PBEsol+DMFT gives NbPdSi [Pnma] (uniaxial strain ε = +2% along [100]) a computed electronic band gap of 0.00 eV.
EV93 predicts that Hf4SnS5Se5 [P3m1] has a CBM effective mass of 0.56 m0.
PET-OMat-S+D3(BJ) (machine-learned potential) gives Sn6Ge5Si5 [P3m1] a heat of formation of 0.11 eV/atom.
PBEsol gives VFeRhPt [Pmmm] (under 3 GPa) (remark: doubtful) a density of electronic states g(E) within roughly 0.2 eV on either side of the Fermi level of 0.597 states/eV per atom, a mean carrier speed at the Fermi energy of 3.457 10⁵ m/s, a spin polarisation in the vicinity of the Fermi level of -46.37 %, a max. atomic spin moment ms of 2.408 Bohr magnetons, a MAE (positive for easy axis) of -0.577 meV atom⁻¹ and a magnetocrystalline anisotropy energy density (positive for an easy axis) of -7.134 MJ/m³.
PBEsol gives Ta3N5 [Cmcm] (+2.25% shear strain between [001] and [010]) a hole eff. mass (directional harmonic avg.) of 0.536 m0, an E_strain of 2.470 meV atom⁻¹ and a shearing stress of 2.770 GPa.
PBEsol predicts that NaLiBeGeSe4 [I-4] (uniaxial strain ε = -1% along [001]) has a computed electronic band gap of 1.97 eV.
GFN1-xTB (tight binding) gives SbAl4PAs4 [Imm2] a volume per atom of 23.0 Å³/atom.
vdW-DF-cx gives Ta8Sn [I4/mmm] a density of electronic states g(E) within roughly 0.2 eV on either side of the Fermi level of 1.047 states/eV per atom.
revTPSS gives Cr2GaC MAX phase [P6_3/mmc] ((0001) in-plane biaxial strain of -3%) a density of electronic states g(E) within roughly 0.2 eV on either side of the Fermi level of 0.711 states/eV per atom, an E_strain of 23.31 meV atom⁻¹ and a ⟨σ∥⟩ (tension positive) of -12.05 GPa.
rev-vdW-DF2 predicts that MgCN2 [R-3m] (uniaxial strain ε = -2% along [0001]) has a computed Eg (direct) of 4.463 eV.
HSE06 predicts that Ba2OTe [P4/nmm] ((001) in-plane biaxial strain of -2%) has an εzz (z normal to the (001) plane) of 0.843 %.
PBEsol predicts that VGaF3 [Pm-3m] ((001) plane strained biaxially by +2%, remaining dimensions unchanged) has a max. atomic spin moment ms of 2.256 Bohr magnetons, an E_strain of 6.648 meV atom⁻¹ and a ⟨σ∥⟩ (tension positive) of 3.743 GPa.